KRb3AuICl2 (space group Pm) / r2SCAN+D3(BJ)-ATM (remark: without LO-TO splitting) / ω_max(Γ): 137 cm-1
Bi2S2Te (space group C2/m), uniaxial strain ε = +1.5% along [100] / rev-vdW-DF2 (remark: without LO-TO splitting) / ω_max(Γ): 229 cm-1
BaZrSi2O7 (space group C2), in the unit cell of SrZrSi2O7 / DFT-r2SCAN (remark: without LO-TO splitting) / ω_max(Γ): 1015 cm-1
Cu2ZnGeTe4 (space group I-4) / MACE-MPA-0 (machine-learned potential) (remark: without LO-TO splitting) / ω_max(Γ): 188 cm-1
CdGa4P4Se (space group R3m), in the unit cell of CdGa4As4Se / DFT-r2SCAN (remark: without LO-TO splitting) / ω_max(Γ): 341 cm-1
gamma′-trinickel aluminide (space group Pm-3m) / AM05 (remark: without LO-TO splitting) / ω_max(Γ): 347 cm-1
In3Al2AsSb4 (space group R3m) / DFT-r2SCAN (remark: without LO-TO splitting) / ω_max(Γ): 348 cm-1
Cd4SeTe3 (space group I-42m) / DFT-PBEsol (remark: without LO-TO splitting) / ω_max(Γ): 173 cm-1
Li2ZnSnSeTe3 (space group Cm) / DFT-PBEsol (remark: without LO-TO splitting) / ω_max(Γ): 367 cm-1
Zn2Sn2As3Sb (space group C2), -0.8% equibiaxial strain in (001) / PET-MAD-S 1.6 (machine-learned potential) (remark: without LO-TO splitting) / ω_max(Γ): 236 cm-1
YCu3Sb2 (space group P-3m1) / DFT-HSE06 (remark: without LO-TO splitting) / ω_max(Γ): 176 cm-1
WCo3Al2 (space group P4/mmm), +1.5% (001) biaxial strain, out-of-plane dimension fixed / PET-OMat-S (machine-learned potential) (remark: without LO-TO splitting) / ω_max(Γ): 358 cm-1